Computed values

BaSn(PO4)2 (P-3) | r2SCAN + SOC | valence spin splitting: 0.00 meV | valence spin splitting coefficient α: 0.00 eV Å | conduction spin splitting: 0.00 meV | conduction spin splitting coefficient α: 0.00 eV Å